DFT results

Calculations on Tl2SnS3 in C2/m with r²SCAN+rVV10 yield a bulk modulus B of 28 GPa.